UO2F2 (space group R-3m); r²SCAN+rVV10; computed minimum direct band gap 2.72 eV; computed SOC-corrected band gap 2.17 eV